First-principles data

| Compound | Case | Method | Remark | ¹⁷O NMR quadrupolar coupling parameter C_Q [MHz] | Quadrupole asymmetry parameter η |
|---|---|---|---|---|---|
| InGaZnO4 in the amorphous state | O atom (bonded to 1 In and 2 Zn at 1.92 to 2.04 Å), defect-free, melt-quenched sample 7 | r2SCAN | such values missed their lab check; a learned potential made the glass | 5.78 | 0.69 |